DFT results

SevenNet-l3i5 (machine-learned potential) gives Nb3Mo3C5N in P31m a heat of formation of -0.07 eV atom⁻¹. SevenNet-l3i5 (machine-learned potential) predicts that MnCoCuAl in P4mm (remark: not the ground state) has a heat of formation of -0.18 eV atom⁻¹. DFT (PBE) predicts that a 2D slab of Mo2NbTaS8 has a heat of formation of -0.97 eV atom⁻¹. LAK gives orthorhombic Pd4La2AsP3 in #38 (remark: doubtful: it includes the strain energy of another functional's geometry) a heat of formation of -0.95 eV atom⁻¹. PET-OMAD-S+D3(BJ) (machine-learned potential) predicts that trigonal Ga5In3Te2Se2S4 in #156 has a heat of formation of -0.45 eV atom⁻¹. PW91 gives monoclinic GeSiO4 in #4 (remark: doubtful: it includes the strain energy of another functional's geometry) a heat of formation of -2.02 eV atom⁻¹. optB88-vdW predicts that FeB-type TiSi (remark: doubtful: it includes the strain energy of another functional's geometry) has a heat of formation of -0.70 eV atom⁻¹. When it is measured, the formation enthalpy is -39.2 kcal/mol (orthorhombic). r2SCAN meta-GGA predicts that cubic Cr4MgCaO8 in #216 (remark: not the ground state; doubtful: it includes the strain energy of another functional's geometry) has a heat of formation of -2.63 eV atom⁻¹.